First-principles data

[r²SCAN+rVV10//rev-vdW-DF2] the reaction W((CH3)3CN)2(N(CH3)2)2(g) + 2 AlH3(N(CH3)3)(g) → W(s) + 2 AlH3(g) + 6 CH3NCH2(g) + 3 C2H6(g) (remark: this method missed its lab check, putting depositions too far uphill): electronic energy of reaction = 8.99 eV, Gibbs reaction energy at 200 °C, all gases at 1 bar each = 2.02 eV, Gibbs reaction energy at 300 °C, all gases at 1 bar each = 0.74 eV, Gibbs reaction energy at 400 °C, all gases at 1 bar each = -0.53 eV
[r²SCAN+rVV10//rev-vdW-DF2] reaction TiCpCl3(g) + 2 SiH3CH3(g) → TiSi2(s) + CpH(g) + 2 CH4(g) + 3 HCl(g) (remark: this method missed its lab check, putting depositions too far uphill): electronic energy of reaction = 2.64 eV, Gibbs reaction energy at 200 °C, all gases at 1 bar each = 1.05 eV, Gibbs reaction energy at 300 °C, all gases at 1 bar each = 0.71 eV, Gibbs reaction energy at 400 °C, all gases at 1 bar each = 0.38 eV
[r²SCAN+rVV10//rev-vdW-DF2] the reaction NiCp(NO)(g) → Ni(s) + 13/4 C(s) + 1/2 CO2(g) + 1/2 N2(g) + 5/4 CH4(g) (remark: this method missed its lab check, putting depositions too far uphill): electronic energy of reaction = -4.46 eV, Gibbs reaction energy at 200 °C, all gases at 1 bar each = -5.20 eV, Gibbs reaction energy at 300 °C, all gases at 1 bar each = -5.34 eV, Gibbs reaction energy at 400 °C, all gases at 1 bar each = -5.47 eV
[RPBE//rev-vdW-DF2] reaction Mo(CH2CHCHCH2)3(g) + 2 (CH3)3CNH2(g) → Mo(s) + 2 CH3C(CH2)CH3(g) + 4 CH3CHCH2(g) + N2(g) (remark: this method missed its lab check, putting depositions too far uphill): electronic energy of reaction = -1.43 eV, Gibbs reaction energy at 200 °C, all gases at 1 bar each = -5.43 eV, Gibbs reaction energy at 300 °C, all gases at 1 bar each = -6.20 eV, Gibbs reaction energy at 400 °C, all gases at 1 bar each = -6.95 eV
[RPBE//rev-vdW-DF2] reaction 2 Al(CH3CH(CH2)CH3)3(g) + 1/2 [Cu(iPr-amd)]2(g) → CuAl(s) + Al(CH3CH(CH2)CH3)2(iPr-amd)(g) + 4 CH3C(CH2)CH3(g) + 2 H2(g), iPr-amd: N,N'-diisopropylacetamidinate (remark: this method missed its lab check, putting depositions too far uphill): electronic energy of reaction = -0.30 eV, Gibbs reaction energy at 200 °C, all gases at 1 bar each = -3.98 eV, Gibbs reaction energy at 300 °C, all gases at 1 bar each = -4.63 eV, Gibbs reaction energy at 400 °C, all gases at 1 bar each = -5.28 eV
[RPBE//rev-vdW-DF2] reaction Co(Me-amd)2(g) + 7/4 BH3(g) → Co(s) + 7/4 BH2N(C(CH3)(NCH3))(CH3)(g) + 1/4 N2(g) + CH4(g), Me-amd: N,N'-dimethylacetamidinate (remark: this method missed its lab check, putting depositions too far uphill): electronic energy of reaction = -4.76 eV, Gibbs reaction energy at 200 °C, all gases at 1 bar each = -4.56 eV, Gibbs reaction energy at 300 °C, all gases at 1 bar each = -4.55 eV, Gibbs reaction energy at 400 °C, all gases at 1 bar each = -4.54 eV
[RPBE//rev-vdW-DF2] reaction Ru(C6H6)(chd)(g) + 12 NH3(g) → Ru(s) + 12 HCN(g) + 19 H2(g), chd: 1,3-cyclohexadiene (remark: this method missed its lab check, putting depositions too far uphill): electronic energy of reaction = 23.08 eV, Gibbs reaction energy at 200 °C, all gases at 1 bar each = 6.98 eV, Gibbs reaction energy at 300 °C, all gases at 1 bar each = 4.55 eV, Gibbs reaction energy at 400 °C, all gases at 1 bar each = 2.06 eV
[r²SCAN+rVV10//rev-vdW-DF2] reaction 1.362 W(s) + CO(g) → 0.02128 W17O47(s) + WC(s) (remark: not checked against measurements): electronic energy of reaction = -2.99 eV, Gibbs reaction energy at 200 °C, all gases at 1 bar each = -2.07 eV, Gibbs reaction energy at 300 °C, all gases at 1 bar each = -1.88 eV, Gibbs reaction energy at 400 °C, all gases at 1 bar each = -1.69 eV
[rev-vdW-DF2] reaction 6 HfN(s) + (CH3)2NNH2(g) → 2 Hf3N4(s) + 2 CH4(g) (remark: not checked against measurements): electronic energy of reaction = -3.54 eV, Gibbs reaction energy at 200 °C, all gases at 1 bar each = -4.15 eV, Gibbs reaction energy at 300 °C, all gases at 1 bar each = -4.24 eV, Gibbs reaction energy at 400 °C, all gases at 1 bar each = -4.33 eV
[optB88-vdW//rev-vdW-DF2] the reaction Hf(N(CH3)2)3Cp(g) + 2 SiH3Cl(g) → HfSi(s) + SiCl2(g) + 4 C2H4(g) + 3 HCN(g) + 5 H2(g) (remark: this method missed its lab check, putting depositions too far uphill): electronic energy of reaction = 9.47 eV, Gibbs reaction energy at 200 °C, all gases at 1 bar each = 1.60 eV, Gibbs reaction energy at 300 °C, all gases at 1 bar each = 0.18 eV, Gibbs reaction energy at 400 °C, all gases at 1 bar each = -1.24 eV
[optB88-vdW//rev-vdW-DF2] reaction 5 MoH2Cp2(g) + 3 SiHCl3(g) + 3 H2(g) → Mo5Si3(s) + 10 CpH(g) + 9 HCl(g) (remark: this method missed its lab check, putting depositions too far uphill): electronic energy of reaction = 5.33 eV, Gibbs reaction energy at 200 °C, all gases at 1 bar each = -0.64 eV, Gibbs reaction energy at 300 °C, all gases at 1 bar each = -1.95 eV, Gibbs reaction energy at 400 °C, all gases at 1 bar each = -3.22 eV
[r²SCAN+rVV10//rev-vdW-DF2] reaction consuming 2 Ni(PF₃)₄(g) and 4 SiHCl₃(g) and releasing 3 SiCl₄(g), 8 PF₃(g) and 2 H₂(g) per Ni₂Si(s) formed (remark: this method missed its lab check, putting depositions too far uphill): electronic energy of reaction = 3.68 eV, Gibbs reaction energy at 200 °C, all gases at 1 bar each = -1.75 eV, Gibbs reaction energy at 300 °C, all gases at 1 bar each = -2.76 eV, Gibbs reaction energy at 400 °C, all gases at 1 bar each = -3.74 eV
[r²SCAN+rVV10//rev-vdW-DF2] reaction Mo(PF₃)₆(g) + 4 SiH₂I₂(g) → MoSi₂(s) + 2 SiI₄(g) + 6 PF₃(g) + 4 H₂(g), per Mo(PF₃)₆ consumed (remark: this method missed its lab check, putting depositions too far uphill): electronic energy of reaction = 2.63 eV, Gibbs reaction energy at 200 °C, all gases at 1 bar each = -2.48 eV, Gibbs reaction energy at 300 °C, all gases at 1 bar each = -3.43 eV, Gibbs reaction energy at 400 °C, all gases at 1 bar each = -4.38 eV
[optB88-vdW//rev-vdW-DF2] the reaction Ni(EtCp)2(g) + 7 N2H4(g) → Ni(s) + 14 HCN(g) + 16 H2(g) (remark: this method missed its lab check, putting depositions too far uphill): electronic energy of reaction = 15.12 eV, Gibbs reaction energy at 200 °C, all gases at 1 bar each = -3.94 eV, Gibbs reaction energy at 300 °C, all gases at 1 bar each = -6.99 eV, Gibbs reaction energy at 400 °C, all gases at 1 bar each = -10.08 eV
[RPBE//rev-vdW-DF2] reaction Zr(CH3)2Cp2(g) + 2/3 Si3H8(g) → ZrSi2(s) + CpH(g) + 7/2 C2H4(g) + 2/3 H2(g) (remark: this method missed its lab check, putting depositions too far uphill): electronic energy of reaction = 0.36 eV, Gibbs reaction energy at 200 °C, all gases at 1 bar each = -1.79 eV, Gibbs reaction energy at 300 °C, all gases at 1 bar each = -2.26 eV, Gibbs reaction energy at 400 °C, all gases at 1 bar each = -2.72 eV
[optB88-vdW//rev-vdW-DF2] reaction 5 Ti(CH3)2Cp2(g) + 6 Si2Cl6(g) + 20 H2(g) → Ti5Si3(s) + 9 SiCl4(g) + 30 C2H4(g) (remark: this method missed its lab check, putting depositions too far uphill): electronic energy of reaction = 6.95 eV, Gibbs reaction energy at 200 °C, all gases at 1 bar each = 0.22 eV, Gibbs reaction energy at 300 °C, all gases at 1 bar each = -1.61 eV, Gibbs reaction energy at 400 °C, all gases at 1 bar each = -3.31 eV
[rev-vdW-DF2] the reaction 1/2 [Al(N(CH3)2)3]2(g) + 1/2 [Cu(Me-amd)]2(g) → Cu(s) + Al(N(CH3)2)2(Me-amd)(g) + CH3NCH2(g) + 1/2 H2(g), Me-amd: N,N'-dimethylacetamidinate (remark: this method missed its lab check, putting depositions too far uphill): electronic energy of reaction = 0.55 eV, Gibbs reaction energy at 200 °C, all gases at 1 bar each = -1.00 eV, Gibbs reaction energy at 300 °C, all gases at 1 bar each = -1.28 eV, Gibbs reaction energy at 400 °C, all gases at 1 bar each = -1.56 eV
[optB88-vdW//rev-vdW-DF2] reaction Ir(hfac)(CO)2(g) + 15/2 O3(g) → Ir(s) + 5/2 CF2O(g) + 9/2 CO2(g) + 15/2 O2(g) + HF(g), hfac: hexafluoroacetylacetonate (remark: this method missed its lab check, putting depositions too far uphill): electronic energy of reaction = -26.60 eV, Gibbs reaction energy at 200 °C, all gases at 1 bar each = -31.53 eV, Gibbs reaction energy at 300 °C, all gases at 1 bar each = -32.55 eV, Gibbs reaction energy at 400 °C, all gases at 1 bar each = -33.56 eV
[r²SCAN+rVV10//rev-vdW-DF2] reaction 7 AlH3(N(CH3)3)(g) + ZrF4(g) → ZrAl3(s) + 4 AlH2F(g) + 7 N(CH3)3(g) + 13/2 H2(g) (remark: this method missed its lab check, putting depositions too far uphill): electronic energy of reaction = 3.38 eV, Gibbs reaction energy at 200 °C, all gases at 1 bar each = -3.07 eV, Gibbs reaction energy at 300 °C, all gases at 1 bar each = -4.29 eV, Gibbs reaction energy at 400 °C, all gases at 1 bar each = -5.51 eV
[RPBE//rev-vdW-DF2] reaction Co(acac)3(g) + 2 SiH4(g) → CoSi2(s) + 9/2 C2H2(g) + 6 CO(g) + 10 H2(g), acac: acetylacetonate (remark: this method missed its lab check, putting depositions too far uphill): electronic energy of reaction = 16.32 eV, Gibbs reaction energy at 200 °C, all gases at 1 bar each = 2.09 eV, Gibbs reaction energy at 300 °C, all gases at 1 bar each = -0.40 eV, Gibbs reaction energy at 400 °C, all gases at 1 bar each = -2.91 eV
[optB88-vdW//rev-vdW-DF2] reaction Pt(acac)2(g) → Pt(s) + 3 C2H4(g) + 4 CO(g) + H2(g), acac: acetylacetonate (remark: this method missed its lab check, putting depositions too far uphill): electronic energy of reaction = 5.56 eV, Gibbs reaction energy at 200 °C, all gases at 1 bar each = -0.37 eV, Gibbs reaction energy at 300 °C, all gases at 1 bar each = -1.46 eV, Gibbs reaction energy at 400 °C, all gases at 1 bar each = -2.53 eV
[RPBE//rev-vdW-DF2] reaction 13/5 Ti5Si3(s) + SiH2Cl2(g) → 11/5 Ti5Si4(s) + TiCl2(s) + TiH2(s) (remark: not checked against measurements): electronic energy of reaction = -1.67 eV, Gibbs reaction energy at 200 °C, all gases at 1 bar each = -0.47 eV, Gibbs reaction energy at 300 °C, all gases at 1 bar each = -0.24 eV, Gibbs reaction energy at 400 °C, all gases at 1 bar each = 0.00 eV
[r²SCAN+rVV10//rev-vdW-DF2] the reaction 2 ScSi(s) + Si2Cl6(g) → 2 ScCl3(s) + 4 Si(s) (remark: not checked against measurements): electronic energy of reaction = -6.19 eV, Gibbs reaction energy at 200 °C, all gases at 1 bar each = -5.13 eV, Gibbs reaction energy at 300 °C, all gases at 1 bar each = -4.92 eV, Gibbs reaction energy at 400 °C, all gases at 1 bar each = -4.73 eV
[optB88-vdW//rev-vdW-DF2] reaction Rh(EtCp)(CO)2(g) + 5/14 CH3CH(CH3)OH(g) → Rh(s) + 5/7 cyclo[C(CHCH3)CHCHCHCH](g) + 5/14 CH3C(CH2)OH(g) + 2 CH2CO(g) (remark: this method missed its lab check, putting depositions too far uphill): electronic energy of reaction = 2.81 eV, Gibbs reaction energy at 200 °C, all gases at 1 bar each = 1.23 eV, Gibbs reaction energy at 300 °C, all gases at 1 bar each = 0.95 eV, Gibbs reaction energy at 400 °C, all gases at 1 bar each = 0.66 eV
[r²SCAN+rVV10//rev-vdW-DF2] reaction TiCl4(g) + 7/4 N2H4(g) → TiN(s) + 3/4 N2(g) + 4 HCl(g) + NH3(g) (remark: this method missed its lab check, putting depositions too far uphill): electronic energy of reaction = -0.12 eV, Gibbs reaction energy at 200 °C, all gases at 1 bar each = -2.44 eV, Gibbs reaction energy at 300 °C, all gases at 1 bar each = -2.82 eV, Gibbs reaction energy at 400 °C, all gases at 1 bar each = -3.20 eV
[r²SCAN+rVV10//rev-vdW-DF2] reaction Sc(Me-amd)Cp2(g) + 3/2 SiCl4(g) → ScSi(s) + 1/2 SiCl2(g) + 7 C2H2(g) + N2(g) + 5 HCl(g), Me-amd: N,N'-dimethylacetamidinate (remark: this method missed its lab check, putting depositions too far uphill): electronic energy of reaction = 25.13 eV, Gibbs reaction energy at 200 °C, all gases at 1 bar each = 15.70 eV, Gibbs reaction energy at 300 °C, all gases at 1 bar each = 14.00 eV, Gibbs reaction energy at 400 °C, all gases at 1 bar each = 12.29 eV
[rev-vdW-DF2] reaction Ni(iPr-amd)2(g) + Al(C2H5)3(g) → NiAl(s) + HiPr-amd(g) + CH3CHCH2(g) + CH3CCH(g) + CH3CN(g) + 3 C2H4(g) + 3 H2(g) + 1/2 N2(g), HiPr-amd: N,N'-diisopropylacetamidine, iPr-amd: N,N'-diisopropylacetamidinate (remark: this method missed its lab check, putting depositions too far uphill): electronic energy of reaction = 4.96 eV, Gibbs reaction energy at 200 °C, all gases at 1 bar each = -2.14 eV, Gibbs reaction energy at 300 °C, all gases at 1 bar each = -3.40 eV, Gibbs reaction energy at 400 °C, all gases at 1 bar each = -4.65 eV
[optB88-vdW//rev-vdW-DF2] gas–solid reaction 3 MoBr₄(g) + 13 SiCl₄(g) + 8 H₂(g) → Mo₃Si(s) + 12 SiBrCl₃(g) + 16 HCl(g) (remark: this method missed its lab check, putting depositions too far uphill): electronic energy of reaction = 6.18 eV, Gibbs reaction energy at 200 °C, all gases at 1 bar each = 2.92 eV, Gibbs reaction energy at 300 °C, all gases at 1 bar each = 2.22 eV, Gibbs reaction energy at 400 °C, all gases at 1 bar each = 1.53 eV
[RPBE//rev-vdW-DF2] reaction 49/13 ZrAl3(s) + Zr(N(CH3)2)3Cp(g) → 27/13 Al4C3(s) + 3 AlN(s) + 62/13 ZrC(s) + 23/2 H2(g) (remark: this method missed its lab check, putting depositions too far uphill): electronic energy of reaction = -4.07 eV, Gibbs reaction energy at 200 °C, all gases at 1 bar each = -11.74 eV, Gibbs reaction energy at 300 °C, all gases at 1 bar each = -12.77 eV, Gibbs reaction energy at 400 °C, all gases at 1 bar each = -13.85 eV
[r²SCAN+rVV10//rev-vdW-DF2] reaction 13/2 ScSi(s) + ScCp3(g) → 15/2 ScH2(s) + 13/2 SiC(s) + 17/2 C(s) (remark: this method missed its lab check, putting depositions too far uphill): electronic energy of reaction = -9.26 eV, Gibbs reaction energy at 200 °C, all gases at 1 bar each = -8.51 eV, Gibbs reaction energy at 300 °C, all gases at 1 bar each = -8.07 eV, Gibbs reaction energy at 400 °C, all gases at 1 bar each = -7.63 eV
[RPBE//rev-vdW-DF2] the reaction 27 HfSi(s) + Hf(CH3O)(MeCp)2(CH3)(g) → 27/2 HfSi2(s) + 1/2 HfO2(s) + 14 HfC(s) + 10 H2(g) (remark: this method missed its lab check, putting depositions too far uphill): electronic energy of reaction = -2.41 eV, Gibbs reaction energy at 200 °C, all gases at 1 bar each = -9.72 eV, Gibbs reaction energy at 300 °C, all gases at 1 bar each = -10.68 eV, Gibbs reaction energy at 400 °C, all gases at 1 bar each = -11.70 eV